DFT results

crystal; space group; case; functional; remark; result
CeAu₆Si₂; P4/mmm, no. 123; -; SevenNet-l3i5 (machine-learned potential); without LO-TO splitting; highest optical phonon frequency at Γ 406 1/cm
NbMoF₆; P4/mmm, no. 123; -; PET-OMat-S (machine-learned potential); -; "Voigt–Reuss–Hill shear modulus 27.19 GPa; Hill Young's modulus EH 73.70 GPa; C11 124.7 GPa; C12 112.1 GPa; C13 15.62 GPa; C33 228.3 GPa"
tr3-calcium disilicide; -; -; r²SCAN; -; "density of electronic states g(E) within roughly 0.2 eV on either side of the Fermi level 0.237 states/eV per atom; mean magnitude of the group velocity on the Fermi surface 3.908 10⁵ m/s; Voigt–Reuss–Hill shear modulus 51.57 GPa; Hill Young's modulus EH 123.0 GPa; C11 142.9 GPa; C12 38.23 GPa"
Nb5Mo3; P4/mmm; at 5 GPa; PBEsol; -; "reflectivity R(λ = 589 nm) 58.58 %; refractive index at 589 nm 3.286; extinction coefficient at 589 nm 3.656; refractive index at 193 nm 1.004; extinction coefficient at 193 nm 2.907"